{"formula": "In0.4375Ga0.5625As0.9375Sb0.0625/AlAs0.5625Sb0.4375 on InP(001)", "xc": "HSE06+SOC", "band offset CBM(AlAs0.5625Sb0.4375) − CBM(In0.4375Ga0.5625As0.9375Sb0.0625) [eV]": 0.831, "band offset VBM(In0.4375Ga0.5625As0.9375Sb0.0625) − VBM(AlAs0.5625Sb0.4375) [eV]": 0.182, "calculated energy gap of In0.4375Ga0.5625As0.9375Sb0.0625 [eV]": 0.539, "calculated energy gap of AlAs0.5625Sb0.4375 [eV]": 1.55}
{"formula": "In0.75Al0.1875Ga0.0625As/Al0.75In0.25Sb heterojunction, pseudomorphic on In0.875Al0.125As(001)", "xc": "HSE06+SOC", "band offset CBM(In0.25Al0.75Sb) − CBM(In0.75Al0.1875Ga0.0625As) [eV]": 1.05, "band offset VBM(In0.75Al0.1875Ga0.0625As) − VBM(In0.25Al0.75Sb) [eV]": -0.553, "calculated energy gap of In0.75Al0.1875Ga0.0625As [eV]": 0.651, "calculated energy gap of Al0.75In0.25Sb [eV]": 1.14}
{"formula": "Mg0.1875Zn0.8125O/ZnO on ZnO(0001)", "xc": "HSE06+SOC", "band offset CBM(ZnO) − CBM(Mg0.1875Zn0.8125O) [eV]": -0.268, "calculated energy gap of Mg0.1875Zn0.8125O [eV]": 2.86, "calculated energy gap of ZnO [eV]": 2.47}
{"formula": "Si0.09375Ge0.90625/Si0.21875Ge0.78125 on Si0.75Ge0.25(001)", "xc": "HSE06+SOC", "band offset CBM(Si0.21875Ge0.78125) − CBM(Si0.09375Ge0.90625) [eV]": -0.0564, "band offset VBM(Si0.09375Ge0.90625) − VBM(Si0.21875Ge0.78125) [eV]": 0.133, "calculated energy gap of Si0.09375Ge0.90625 [eV]": 0.634, "calculated energy gap of Si0.21875Ge0.78125 [eV]": 0.710}